Calculated properties

PBEsol ΔSCF on r²SCAN+rVV10 geometries gives a Si atom (bonded to 2 F and H, and to 3 Ru of the surface) of intact adsorbed SiF2 on Ru(0001) slab with H adatoms in threefold fcc sites at full monolayer coverage (at a coverage of 0.99/nm²) (remark: its lab check passed, but had no case like this; a bond of the surface opens) a core-level Si 2p3/2 binding energy (from the Fermi level, calibrated to one measured line) of 101.15 eV. HSE06 gives the Hᵢ-W_{Hf} associate in ordered Hf₀.₅Zr₀.₅O₂ in Pc, #7 (net magnetization 0 μB (q = +3), 1 μB (q = +2)) (remark: the pair isn't bound at some charges; such values missed their lab check) a relaxation energy (charge +3, from the geometry of charge +2) of 0.99 eV, a Huang Rhys factor (charge +3, from the geometry of charge +2) of 21, an effective phonon energy (charge +3, along the +3/+2 configuration coordinate) of 39 meV, a relaxation energy (charge +2, from the geometry of charge +3) of 0.99 eV, a Huang Rhys factor (charge +2, from the geometry of charge +3) of 22 and an effective phonon energy (charge +2, along the +3/+2 configuration coordinate) of 38 meV.